Simulation summary

bare tungsten(110), full inhibitor layer of acetone (bound by acetone → C3H5O* + ½ H2), 4.7 molecules per nm² in a 1.48 nm² surface cell / optB88-vdW//r²SCAN+rVV10 (remark: r2SCAN+rVV10 missed its lab check on layers' densities and losses) / average ΔE of reaction per molecule: -1.48 eV / reaction energy for refilling the vacancy left by the most weakly bound molecule: -0.90 eV